DFT results

compound; symmetry; system; method; remark; result
formerly bare TiN(100) after exchanging 2.8 N per nm² for Cl at 3 Cl per N; -; removal of one surface atom as Ti(g), 0.71 nm² slab cell; rev-vdW-DF2//r2SCAN+rVV10; "not checked against measurements; a rebuilt layer, which a real surface needn't reach; an upper bound"; energy cost of removal at the easiest site found, with any ligands abstracted from the surface 7.43 eV
clean (0001) facet of Ru; -; "reaction Ru(dmpd)2 → C14H21Ru* + H* (by C-H scission; Ru(dmpd)2 = bis(2,4-dimethylpentadienyl)ruthenium) at a full inhibitor layer of acetic acid (bound by AcOH → C2H3O2* + ½ H2; 7.6 per nm²), less one molecule per cell,, 1.57 nm² supercell, gas pressure 10 Pa"; transition-state theory on r2SCAN+rVV10; "not checked against measurements; with estimated vibrations"; "Arrhenius activation energy of the reaction from the adsorbed state at 250 °C 1.75 eV; log₁₀ of the Arrhenius prefactor for the surface reaction starting from the adsorbed state, in s⁻¹, at 250 °C 12.3; log10 of the surface reaction rate constant relative to the adsorbed state, k in s⁻¹, T = 250 °C -4.5; log10 of the reaction probability at 250 °C -18.7"
TaC; #225; randomly located tantalum vacancy defects (V_Ta), concentration 24% on the tantalum sublattice, 12.0 per 100 sites overall; LDA on PBEsol geometries; some light atoms bonded to each other; electronic density of states at the Fermi energy, N(EF) 0.31 states/(eV atom)
AlN(0001) with three OH and one H2O per four surface Al atoms (one adsorbate on each); -; "band of the O-H stretch of hydrogen-bonded OH2 bonded to Al (the 3rd highest in wavenumber of 6 such; one mode per cell), 1.0 nm² per periodic cell"; DFT-PBEsol; "not checked against measurements; the slab has an unscreened polarization field; rough, from few k-points"; IR band intensity per simulation cell (sum over both field directions parallel to the surface) 1200 km/mol
bare W(110); -; "W atom (in F5W; bonded to 5 F, and to 2 W of the surface) of the adsorbed product of the step WF6 → WF5* + F*, coverage 0.88 per nm²"; r2SCAN on r2SCAN+rVV10 geometries; the product may have lower forms; "ground-state partial charge on W from Bader analysis 1.99 e; Bader charge on W in the core-hole state, including the charge of the hole 1.58 e; Bader electron gain ΔN of the adsorbate in response to core ionization (overestimates the transferred charge) 1.38"
one Sb adatom on unsupported graphene with a double vacancy whose 4 dangling bonds are each capped by one H; -; -; HSE06+rVV10 on r2SCAN+rVV10 geometries; not checked against measurements; through-sheet diffusion barrier from where the atom lands 2.64 eV
subsurface interstitial N under the Al-terminated RuAl(100) surface; -; the most weakly bound atom of an adsorbed layer of 5.6 N atoms/nm² (4 per cell), with the others left on the surface, most stable site 2.15 to 4.3 Å deep; BEEF-vdW on rescaled rev-vdW-DF2 geometries; the same calculation in rev-vdW-DF2 missed its lab check on pure metals; energy with respect to surface-adsorbed N 1.25 eV
the second intermediate in the aqueous cleavage of the Ge-Si bond of Ge(OH)3-SiH3 (a cluster model of SiGe) by HF; -; "3 further explicit waters, etchant at 1 mol/L, associative path; at this point: with the bond broken and a new group on the center"; B3LYP-D4/C-PCM; -; "interatomic distance r(Ge-Si) for the bond to the departing group 3.876 Å; germanium–fluorine distance in the new bond 1.762 Å; angle θ between the newly formed bond and the bond to the leaving group (LG) 102 degrees"
Ca/Hf co-substituted GaN in the layered hexagonal phase, kept flat, with cation-site fractions of 4.17% and 4.17%, respectively; -; zero pressure, one Ga44Ca2Hf2N48 SQS; DFT (r2SCAN); not checked against measurements; total energy relative to the wurtzite structure 419.1 meV per formula unit
reaction SiN(CH3)2* + H* → HN(CH3)2* + Si* on Si-terminated C49-TiSi2(021) (axes a < c < b); -; -; optB88-vdW//rev-vdW-DF2; "the same calculation in rev-vdW-DF2 missed its lab check; the saddle is only one stage's, and another may be higher; DFT didn't follow the whole path"; barrier height from the separately adsorbed reactants 1.27 eV
4H-SiC; -; C-site Na, substitutional site 2b, coordination number 4 with Si ligands, mean bond length at the site 1.88 Å; DD-RSH-CAM; a further charge may be stable; "highest thermodynamically stable charge state 3 e; lower end of the stable charge-state range -1 e"
Al(CH3CH(CH2)CH3)I2 on the Al/Sc-terminated Al3Sc(111) surface; -; -; rev-vdW-DF2; some starts fell apart, so it may be short-lived; longest Al-I bond length in the adsorbate 2.84 Å
gaseous nPrSH⁻; -; doublet, in loosely held pieces, anion of: 1-propanethiol; ωB97X-D3(BJ); the ion is at best metastable; "smallest C–H separation 1.085 Å; shortest C-C distance 1.484 Å; smallest S–H separation 1.343 Å"
the second intermediate in the aqueous cleavage of the Si-O bond of Si(OH)F2-OSi(OH)3 (a cluster model of SiO2) by water; -; "3 further explicit waters, in pure water, associative path; at this point: adduct"; ωB97M-V/SMD//B3LYP-D4; -; "WBI of the Si–O bond to the leaving group 0.65; partial charge on the central Si from IAO population analysis 1.96 e; IAO charge on the leaving O -1.02 e"
wurtzite GaN with 25% Sb on the cation sublattice; -; zero pressure, one Ga36Sb12N48 SQS; r2SCAN+rVV10; -; "mass density ρ 6.387 g/cm^3; ω_eff,⊥ of the polar phonons (⊥ c) 331 1/cm; effective polar phonon frequency along the c axis 400 1/cm"
gas-phase ZnClBr fragmenting into ZnCl and atomic bromine; -; -; r2SCAN-D4//ωB97X-D3(BJ); not checked against measurements; bond dissociation energy D_0 3.86 eV
a-Al2O3 slab with 7.2 surface OH per nm²; -; full inhibitor layer of benzenethiol (bound by PhSH + OH* → C6H5S* + H2O), grafting density 2.7 molecules/nm², 1.11 nm² simulation cell; r2SCAN+rVV10; "one patch of a glass that a learned potential made; the full layer is unfavourable at 200 °C and 100 Pa; the slab has a lower form"; "mean interatomic distance of the S-Al bonds to the surface 2.28 Å; mean Bader charge of the largest adsorbed fragment of a molecule -0.76 e; Δμ per cell vs. the uninhibited surface (positive for positive end outward) -0.24 e Å"
Ge-alloyed polar Pca2₁ Hf0.5Zr0.5O2 with Ge on 6.25% of cation sites; -; fully relaxed (zero stress), one Hf15Zr15Ge2O64 SQS realization, single ferroelectric domain, Voigt axes 1 ∥ long lattice vector and 3 ∥ P counted from fluorite; DFT-PBEsol; not checked against measurements; substrate-clamped piezoelectric response d33,f along c -4.41 pm/V
InMe3 adsorbed on Ge(100)-(2×1), with one OH and one H on each dimer, and every OH on the same side of the row; -; coverage 0.78 per nm², intact; RPBE-D3//r2SCAN+rVV10; "not checked against measurements; at best metastable, as a reacted form is lower in r2SCAN+rVV10"; adsorption energy (negative if bound) -0.78 eV
methylated amorphous SiO2 (a model of SiOCH), with 2.8 Si-CH3 and 1.4 OH per nm²; -; "reaction O-[C3H9Si]* + Ru(acac)3 → O-Ru(acac)2* + [C3H9Si]acac (Ru(acac)3 = tris(acetylacetonato)ruthenium) at a full inhibitor layer of (dimethylamino)trimethylsilane (bound by SiMe3(NMe2) + H* → SiC3H9* + C2H7N; 0.7 per nm²), 1.45 nm² cell"; HSE06-D3(BJ)//r2SCAN+rVV10; "not checked against measurements; a higher saddle may lie on the way; from a constrained structure, not a true saddle; one patch of a glass that a learned potential made; the slab may have a lower form"; apparent barrier (transition state vs. separated reactants) 1.85 eV
Cu; #225; substitutional-interstitial Ti-O pair (Ti on the Cu site), 1.81 Å pair in a 108-site cell, 3 host atoms common to both first shells, O–Cu coordination number 3; PBEsol on rescaled r2SCAN geometries; not checked against measurements; binding energy (positive for attraction) 1.038 eV
EtCOOH adsorbed on Si0.5Ge0.5(100)-(2×1), with one H on each dimer atom; -; molecularly adsorbed at 0.82 per nm²; r2SCAN+rVV10; "not checked against measurements; one random arrangement of the alloy; at best metastable, as a reacted form is lower in r2SCAN+rVV10"; adsorption energy (negative if bound) -0.38 eV
gaseous ZnPh; -; name: phenylzinc; binary-encounter-Bethe (BEB) theory on Hartree-Fock orbitals with an ωB97M-V threshold; not checked against measurements; "total electron-impact ionization cross section at 50 eV 14.9 Å²; total electron-impact ionization cross section at 70 eV 15.6 Å²; total electron-impact ionization cross section at 100 eV 15.2 Å²; total electron-impact ionization cross section at 200 eV 12.2 Å²; total electron-impact ionization cross section at 500 eV 7.44 Å²; total electron-impact ionization cross section at 1000 eV 4.62 Å²"
in-layer Pt interstitial defect in free-standing ML 1T-PtSe2; -; -; hybrid DFT (HSE06); "the same atoms are lower as another defect; such values missed their lab check"; "trap level Et − Ev (+1/0) 0.37 eV; trap depth Ec − Et (+1/0) 1.61 eV; charge-state transition energy E(+1/0) on the absolute vacuum scale -5.76 eV; trap level Et − Ev (0/-1) 1.57 eV; trap depth Ec − Et (0/-1) 0.41 eV; charge-state transition energy E(0/-1) on the absolute vacuum scale -4.56 eV"
isolated As⁰–Ta⁰ atom pair; -; lowest electronic state found, unrestricted calculation; scalar-relativistic r2SCAN; -; "net number of unpaired electrons at 1.5 Å 4; net number of unpaired electrons at 2.2 Å 2"
reaction SiHBr2* → SiBr2* + H* on Si-terminated ZrSi2(021) (axes c < a < b); -; -; optB88-vdW//rev-vdW-DF2; the same calculation in rev-vdW-DF2 missed its lab check; activation energy (Ea) relative to the adsorbed reactant state 0.43 eV
gaseous ScCl3(SMe2)⁻; -; doublet, anion of: trichloro(dimethyl sulfide)scandium; ωB97X-D3(BJ); -; "Hirshfeld atomic charge of Sc 0.14 e; min. signed Hirshfeld charge on one Cl atom -0.42 e; most positive Cl net atomic charge by Hirshfeld partitioning -0.38 e; Hirshfeld charge on the dimethyl sulfide ligand 0.07 e; Hirshfeld ρs(Sc) 0.83; least positive Hirshfeld spin population of any chlorine atom 0.01"
diffusion of subsurface C toward the Rh(110) surface; -; carbon at 1.6 atoms/nm², resurfacing from the most favorable site at most 2.15 Å deep to the most favorable surface site; RPBE on rescaled rev-vdW-DF2 geometries; -; effective barrier for the overall process, ZPE not included 0.26 eV
dication [In(C2H8N2)(OH)(H2O)3]²⁺ in water; -; "octahedral, singlet, ligand bound by 2 amine N; ligand, in any protonation state: ethylenediamine"; ωB97M-V/SMD//B3LYP-D4 with no outer waters; -; "HOMO eigenvalue -10.851 eV; LUMO energy (may be a diffuse state) 0.097 eV; continuum solvation energy -913.9 kJ mol⁻¹; magnitude of the dipole moment with the center of mass as origin 9.31 D"
indium gallium oxide (amorphous, 2 In per 1 Ga); -; "Ga atom (bonded to 5 O; 2.57 Å from the defect) at interstitial H (charge -1; as H on metal; nearest metals In at 1.9 Å, In at 1.9 Å, Ga at 2.5 Å, Ga at 2.6 Å and In at 3.2 Å)"; HSE06 on r2SCAN geometries; "such values missed their lab check; a learned potential made the glass; usually not the lowest form at this charge; includes a lasting rearrangement of the glass"; ⁷¹Ga C_Q -12.9 MHz
atomic H adsorbed on GaN(10-10), with one F on each top Ga and one H on each top N; -; θ = 1.01 nm⁻²; RPBE-D3//r2SCAN+rVV10; "not checked against measurements; a self-trapped state could be lower; the gap nearly closes, so it's sensitive to the cell and method"; "adsorption energy (negative if bound) -0.65 eV; E(adsorbate/surface) − E(surface) − ½E(H2) 1.64 eV"
amorphous Si3N4 surface with 4.3 NH2 nm⁻² and 4.3 NH nm⁻²; -; diethyl sulfide adsorbed, in-plane cell area 1.16 nm²; r2SCAN+rVV10; "not checked against measurements; one patch of a glass that a learned potential made; the slab has a lower form"; energy change on adsorption of the intact molecule (negative if bound) -0.66 eV